Simulation summary

Compound & Symmetry & System & Functional & Remark & Result \\
\hline
Au5Zn3 & P4/mmm & - & GGA-PBEsol & - & density of states within about 0.2 eV of the Fermi level 0.237 states/eV per atom \\
MgBeSnPbAs4 & C2 & - & r²SCAN & - & volume 25.5 Å³/atom \\
CdSb2 & P-3m1 & - & GGA-PBEsol & - & bulk modulus 51 GPa \\
Ta3VCo2 & Fmm2 & +0.5% uniaxial strain along [001] & DFT-LDA & - & density of states within about 0.2 eV of the Fermi level 0.932 states/eV per atom \\
V3Ag & Pm-3m & 2.5 GPa & r²SCAN & - & density of states within about 0.2 eV of the Fermi level 1.619 states/eV per atom; mean Fermi velocity 2.422 10⁵ m/s \\
TaCo2 & Fd-3m & - & r²SCAN & - & density of states within about 0.2 eV of the Fermi level 0.778 states/eV per atom; spin polarisation near the Fermi level 24.42 %; largest spin moment on one atom 1.502 μB \\
HfTi2Se6 & C2/m & - & WC & - & density of states within about 0.2 eV of the Fermi level 0.143 states/eV per atom \\
Ca2LaAgSe4 & Cmmm & - & PET-OMAD-S (machine-learned potential) & - & lowest optical phonon at the zone centre (negative if imaginary) 23.37 cm⁻¹ \\
C6H11NO5 & P1 & +0.5% uniaxial strain along [010] & HSE06+BSE & - & binding energy of the lowest direct exciton 3.189 eV; refractive index at 589 nm with excitons 1.657 \\
Ti6Ga2N & Fm-3m & - & MACE-MPA-0 (machine-learned potential) & - & lowest optical phonon at the zone centre (negative if imaginary) 107.9 cm⁻¹ \\
GeSe2 & I-42d & at 2 GPa & GGA-PBEsol & doubtful: it relaxed to a cell whose proportions differ from the given one's by over 8% & hole mass (harmonic mean over directions) 0.289 m_e \\
Al7P5As2 & I-4m2 & - & MACE-MPA-0+D3(BJ) (machine-learned potential) & - & bulk modulus 99 GPa \\
Tm3PbB & Pm-3m & - & PET-OMat-S (machine-learned potential) & - & shear modulus (Hill average) 56.50 GPa; Young's modulus (Hill average) 131.9 GPa; elastic constant C11 155.8 GPa; elastic constant C12 21.20 GPa; elastic constant C44 50.25 GPa; Poisson's ratio (Hill average) 0.167 \\
ordered Ba0.75Ca0.25TaIr & I4mm & +2.4% uniaxial deformation along [100] & DFT-LDA & - & density of states within about 0.4 eV of the Fermi level 0.837 states/eV per atom \\
chalcopyrite CuBSe2 & - & - & SevenNet-l3i5 (machine-learned potential) & - & volume 17.3 Å³/atom \\
BaPdP & P63/mmc & - & MACE-MPA-0 (machine-learned potential) & - & lowest optical phonon at the zone centre (negative if imaginary) 58.79 cm⁻¹ \\
NaGaBi & C2/m & - & MS2 & - & density of states within about 0.2 eV of the Fermi level 0.119 states/eV per atom \\
CsIBr6 & C2/m & - & TM & doubtful & mean electron mass 0.33 m_e \\
RbHg2GaTe4 & I222 & at the lattice parameters of RbHg2InTe4 & GGA-PBEsol & doubtful & hole mass (harmonic mean over directions) 0.860 m_e \\
PtAgCu2Al6 & P3m1 & - & r2SCAN+rVV10 & - & density of states within about 0.2 eV of the Fermi level 0.265 states/eV per atom \\
HfSn2PtS8 & C2/m & - & r²SCAN & - & energy of formation -0.77 eV/atom \\
TiCr2NbO8 & C222 & - & HSE & - & largest spin moment on one atom 2.538 μB \\
Ni5TlAs & P4/mmm & - & PET-OMat-S (machine-learned potential) & - & energy of formation 0.00 eV/atom \\
In2Ga3As4Sb & I-4m2 & - & PET-OMAD-S (machine-learned potential) & - & volume 26.0 Å³/atom \\